{"formula": "Ag3In3TeSe5", "sg": "Cm", "xc": "DFT (LDA)", "E_form [eV atom⁻¹]": -0.30}
{"formula": "BaCoSO", "sg": "P2₁/m, No. 11", "xc": "r2SCAN+rVV10", "remark": "doubtful: it includes the strain energy of another functional's geometry", "E_form [eV atom⁻¹]": -1.89}
{"formula": "MgGa₂Se₂Te₂", "sg": "P1, No. 1", "xc": "PET-OMat-S (machine-learned potential)", "E_form [eV atom⁻¹]": -0.63}
{"formula": "CsZn₄Bi₃", "sg": "P4/mmm, No. 123", "xc": "DFT-HSE06", "E_form [eV atom⁻¹]": -0.12}
{"formula": "BeGaB", "sg": "F-43m, No. 216", "xc": "DFT-HSE06", "E_form [eV atom⁻¹]": 0.15}
{"formula": "MoVS2Se2", "sg": "P-6m2", "xc": "RPA@PBEsol", "remark": "doubtful: it includes the strain energy of another functional's geometry", "E_form [eV atom⁻¹]": -0.87}
{"formula": "Si₂GeC", "sg": "Cm, No. 8", "xc": "DFT (LDA)", "E_form [eV atom⁻¹]": 0.69}
{"formula": "MoW₂B₆", "sg": "R-3m, No. 166", "xc": "DFT-r2SCAN", "E_form [eV atom⁻¹]": -0.13}
{"formula": "AgTe₂S", "sg": "Cm, No. 8", "xc": "optB88-vdW", "remark": "doubtful: it includes the strain energy of another functional's geometry", "E_form [eV atom⁻¹]": 0.03}
{"formula": "CaBe2PAs", "sg": "I4mm", "xc": "DFT-HSE06", "E_form [eV atom⁻¹]": -0.70}
{"formula": "Pt₃TeSSe₄", "sg": "P3m1, No. 156", "xc": "r2SCAN+rVV10", "remark": "doubtful: it includes the strain energy of another functional's geometry", "E_form [eV atom⁻¹]": -0.43}
{"formula": "Ta₂V₃Cu", "sg": "R-3m, No. 166", "xc": "PET-OMat-S (machine-learned potential)", "E_form [eV atom⁻¹]": 0.00}